First-principles data

| Formula | Case | Method | Remark | Result |
|---|---|---|---|---|
| a free-standing (001) film of 6 cation layers cut from tetragonal (P42/nmc) ZrO2 | indexed on a 3.6 × 3.6 × 5.2 Å cell, at -3% biaxial strain, bare | r2SCAN+rVV10 | not checked against measurements | effective coordination number in cation layer 1 (counted from the surface, mean of both faces) 4.6; effective coordination number in cation layer 2 (counted from the surface, mean of both faces) 5.9; effective coordination number in cation layer 3 (counted from the surface, mean of both faces) 6.3 |
| a free-standing (010) film of 2 cation layers cut from non-polar orthorhombic (Pbcn) HfO2 | indexed on a 4.9 × 5.7 × 5.2 Å cell, bare | r2SCAN+rVV10 | not checked against measurements | effective coordination number in cation layer 1 (counted from the surface, mean of both faces) 4.6 |
| t-Hf0.5Zr0.5O2 (101) slab in vacuum (P42/nmc, 2 cation layers) | indices based on a 3.6 × 3.6 × 5.2 Å unit cell, layered Hf/Zr ordering, bare surfaces | r2SCAN+rVV10 | not checked against measurements | effective coordination number in cation layer 1 (counted from the face with the higher vacuum level) 6.4; effective coordination number in cation layer 2 (counted from the face with the higher vacuum level) 6.4 |